Computed values

DFT-r2SCAN predicts that As1 Ge2 P1 Se2 (P-1) (remark: doubtful: it includes the strain energy of another functional's geometry) has an energy of mixing from GeAsSe and GePSe in the C2/m structure of 3.949 meV/atom.